DFT results

[r2SCAN] RhCu12Ga3 (P4/mmm, no. 123): ρ = 9.21 g cm⁻³, decomposition energy (negative if stable) = 29 meV/atom, atomization energy per atom = 3.91 eV per atom, DOS at the Fermi level = 0.27 per eV per atom
[r2SCAN] Ag2BeSiTe4 (I-4, no. 82): ρ = 5.64 g cm⁻³, decomposition energy (negative if stable) = -1 meV/atom, atomization energy per atom = 3.11 eV per atom
[r2SCAN] Sr2FeWO6 (P21/c): ρ = 6.86 g cm⁻³, decomposition energy (negative if stable) = 6 meV/atom, atomization energy per atom = 6.00 eV per atom, DOS at the Fermi level = 0.19 per eV per atom
[r2SCAN] Ga10As13I3 (Pm-3, no. 200): ρ = 5.53 g cm⁻³, decomposition energy (negative if stable) = 175 meV/atom, atomization energy per atom = 2.90 eV per atom, DOS at the Fermi level = 0.07 per eV per atom
[HSEsol] LiLaAg15Ga8Al7Se32 (P2, no. 3): ρ = 5.36 g cm⁻³, decomposition energy (negative if stable) = 25 meV/atom
[r2SCAN] Pd3Pt3BBi2 (P-62m): ρ = 14.77 g cm⁻³, atomization energy per atom = 4.56 eV per atom, DOS at the Fermi level = 0.325 per eV per atom
[r2SCAN] LiTaAl2 (P4/mmm, no. 123): ρ = 6.56 g cm⁻³, atomization energy per atom = 4.37 eV per atom, DOS at the Fermi level = 0.27 per eV per atom
[r2SCAN] Li3CuCl4 (Pmn21): ρ = 2.34 g cm⁻³, atomization energy per atom = 3.42 eV per atom